crystal  space group  theory  energy relative to the R-3m structure [meV/atom]
ordered Si<sub>0.5</sub>Sn<sub>0.5</sub>  No. 221  PET-OMat-S (machine-learned potential)  243.6
ordered Mg<sub>0.75</sub>Zn<sub>0.25</sub>O  No. 221  GGA-PBE  -3.18